Calculated properties

| compound | space group | system | functional | formation energy [eV per atom] | measured |
|---|---|---|---|---|---|
| Mo3S4 | P2_1/m | - | DFT-r2SCAN | -0.69 | - |
| lithium ruthenate (Li2RuO3) | C2/m | - | DFT-r2SCAN | -1.71 | - |
| Gd2CuO2N | Immm | - | r²SCAN+rVV10 | -2.40 | - |
| Li2LuYO4 | Pmc2_1 | - | DFT-HSE06 | -3.04 | - |
| Bi2CoO6 | P-31m | - | r²SCAN+U | -0.97 | - |
| Ce3Ni6Si2 | Im-3m | - | DFT-r2SCAN | -0.55 | - |
| MgV2Ga4 | I4/mmm | - | DFT-PBE | -0.17 | - |
| LiIr2B2 | I4/mmm | - | DFT-r2SCAN | -0.35 | - |
| CaIn2AsP | P-3m1 | - | DFT-PBE | -0.60 | - |
| CsLuF4 | P4/mbm | - | r²SCAN+rVV10 | -3.93 | - |
| silver bismuth selenide (AgBiSe2) | R-3m | - | r²SCAN+rVV10 | -0.32 | AgBiSe2 (P-3m1): formation enthalpy -94.1 kJ/mol (298 K, EMF) |
| 12R-BaFeO3 | R-3m | - | DFT-r2SCAN | -2.26 | - |
| LiAl3Sb2Te2 | P-4m2 | - | r²SCAN+rVV10 | -0.52 | - |
| Ta3Mn3C | I4_1md | - | DFT-r2SCAN | -0.32 | - |
| SiB2O5 | Fdd2 | spin polarization neglected | DFT-PBE | -2.50 | - |
| TbNiAl2 | Cmcm | - | DFT-r2SCAN | -0.68 | - |